DFT results

rock-salt TiN, P = 3 GPa
functional: GGA-PBE
electronic density of states at the Fermi level N(EF): 0.425 states/eV per atom
⟨vF⟩: 7.090 10⁵ m/s

NiRuGe₂ in P2₁, monoclinic
functional: r²SCAN
electronic density of states at the Fermi level N(EF): 0.126 states/eV per atom

TaMoS2Se2 in P3m1, at 3 GPa
functional: LDA
electronic density of states at the Fermi level N(EF): 0.504 states/eV per atom

VSi in Fm-3m
functional: GGA-PBEsol
electronic density of states at the Fermi level N(EF): 0.950 states/eV per atom
⟨vF⟩: 3.731 10⁵ m/s

NbSrO₃ in Pm-3m, cubic
functional: r²SCAN
electronic density of states at the Fermi level N(EF): 0.247 states/eV per atom

TiGeSe4 in P2/m
functional: GGA-PBE
electronic density of states at the Fermi level N(EF): 0.335 states/eV per atom

GaAlSe₂Te in R3m, rhombohedral, fixed SbGaSe₂Te cell
functional: PBE+D3
electronic density of states at the Fermi level N(EF): 0.336 states/eV per atom

Al₃SnTiZr₃ in Pm, monoclinic
functional: GGA-PBE
remark: doubtful
electronic density of states at the Fermi level N(EF): 0.601 states/eV per atom

WMnSb₂ in P-3m1, trigonal, P = 3 GPa
functional: GGA-PBEsol
remark: doubtful: the k-mesh, or the interpolation on it, may be too coarse
electronic density of states at the Fermi level N(EF): 0.781 states/eV per atom
⟨vF⟩: 3.068 10⁵ m/s
spin polarization near EF: -45.18 %

WC₂ in P6₂22, hexagonal
functional: GGA-PBEsol
remark: doubtful
electronic density of states at the Fermi level N(EF): 0.317 states/eV per atom

NbP in P-6m2, hexagonal
functional: GGA-PBEsol
electronic density of states at the Fermi level N(EF): 0.218 states/eV per atom
⟨vF⟩: 3.557 10⁵ m/s

BaSrW2O6 in P4/mmm
functional: LDA
electronic density of states at the Fermi level N(EF): 0.314 states/eV per atom

NaCl-type YSe
functional: vdW-DF2
electronic density of states at the Fermi level N(EF): 0.608 states/eV per atom
⟨vF⟩: 7.196 10⁵ m/s

Ti₂Se₂STe in P3m1, trigonal, P = 2 GPa
functional: PBE+D3(BJ)
electronic density of states at the Fermi level N(EF): 0.574 states/eV per atom

Si₄Ge₃C in P-43m, cubic
functional: SCAN
electronic density of states at the Fermi level N(EF): 0.033 states/eV per atom

Sn4S2TeSe in Pm, on the lattice of Ge4S2TeSe
functional: optB88-vdW
electronic density of states at the Fermi level N(EF): 0.034 states/eV per atom

CuMgSe₂ in P3m1, trigonal, sheared by +1.5% between the [11-20] and [0001] axes
functional: GGA-PBE
electronic density of states at the Fermi level N(EF): 0.607 states/eV per atom
⟨vF⟩: 3.208 10⁵ m/s
elastic strain energy: 0.123 meV/atom
σ_shear: 0.110 GPa

Janus PtSSe
functional: r²SCAN
electronic density of states at the Fermi level N(EF): 0.089 states/eV per atom

Sn₉Pb in C2, monoclinic, P = 2 GPa
functional: GGA-PBEsol
electronic density of states at the Fermi level N(EF): 0.436 states/eV per atom

YInN2 in P4/mmm, +2% biaxial strain in the (001) plane, other dimensions held
functional: GGA-PBE
electronic density of states at the Fermi level N(EF): 0.046 states/eV per atom
elastic strain energy: 11.15 meV/atom
avg. in-plane stress (+ = tension): 6.261 GPa

ordered PtSi₀.₂₅Ge₀.₇₅ in R3, rhombohedral
functional: r²SCAN
electronic density of states at the Fermi level N(EF): 0.210 states/eV per atom

RuWO5 in Amm2, -0.75% biaxial strain in the (100) plane
functional: GGA-PBEsol
electronic density of states at the Fermi level N(EF): 0.247 states/eV per atom
elastic strain energy: 2.533 meV/atom
avg. in-plane stress (+ = tension): -4.237 GPa

NiFe₃O in Pm-3m, cubic, fixed Fe₃NiN cell
functional: LDA
electronic density of states at the Fermi level N(EF): 1.223 states/eV per atom
spin polarization near EF: -42.00 %
largest local magnetic moment (spin contribution): 1.873 Bohr magnetons

CaCu5-type Cu₅Gd, (0001) biaxial strain, ε = +1%
functional: GGA-PBE
electronic density of states at the Fermi level N(EF): 0.646 states/eV per atom
spin polarization near EF: 7.95 %

L12 FeNi₃, (001) biaxial strain, ε = -1.5%
functional: r²SCAN
electronic density of states at the Fermi level N(EF): 0.617 states/eV per atom
⟨vF⟩: 3.891 10⁵ m/s
spin polarization near EF: -58.83 %
largest local magnetic moment (spin contribution): 3.163 Bohr magnetons
elastic strain energy: 4.275 meV/atom
avg. in-plane stress (+ = tension): -4.552 GPa
experiment: unstrained Fe0.25Ni0.75 (Pm-3m): ordered moment 3.1 μB (single crystal, for Fe, 300 K, atomically ordered, neutron scattering)

ordered Ge₀.₃₇₅Sn₀.₃₇₅Si₀.₂₅ in Cm, monoclinic, P = 3 GPa
functional: GGA-PBE
electronic density of states at the Fermi level N(EF): 0.034 states/eV per atom

MoV₂TaCN₃ in P3m1, trigonal
functional: PBE+rVV10L
electronic density of states at the Fermi level N(EF): 0.278 states/eV per atom

cubic perovskite RuSrO₃
functional: GGA-PBEsol
electronic density of states at the Fermi level N(EF): 0.572 states/eV per atom
spin polarization near EF: 8.64 %
largest local magnetic moment (spin contribution): 0.925 Bohr magnetons
experiment: RuSrO3 (perovskite, Pnma): ordered moment 1.4 μB (for Ru, neutron diffraction)

Co2Cu2InTl in P-6m2
functional: LDA
electronic density of states at the Fermi level N(EF): 0.858 states/eV per atom
spin polarization near EF: -46.02 %
largest local magnetic moment (spin contribution): 1.159 Bohr magnetons

Pd₂CeSi₂ in I4/mmm, tetragonal
functional: LAK
electronic density of states at the Fermi level N(EF): 1.265 states/eV per atom
spin polarization near EF: 62.62 %
largest local magnetic moment (spin contribution): 0.761 Bohr magnetons
experiment: ordered moment 0.66 μB (for Ce)

AgAu₇ in Pmmm, orthorhombic
functional: GGA-PBEsol
electronic density of states at the Fermi level N(EF): 0.288 states/eV per atom

MnTe in Fm-3m, cubic, biaxially strained by +1.5% in the (111) plane, cell otherwise fixed
functional: GGA-PBEsol
remark: not the ground state
electronic density of states at the Fermi level N(EF): 0.719 states/eV per atom
⟨vF⟩: 5.218 10⁵ m/s
spin polarization near EF: -32.07 %
largest local magnetic moment (spin contribution): 3.958 Bohr magnetons
elastic strain energy: 3.677 meV/atom
avg. in-plane stress (+ = tension): 1.672 GPa
experiment: unstrained MnTe (NiAs type, P63/mmc): ordered moment 5 μB (for Mn)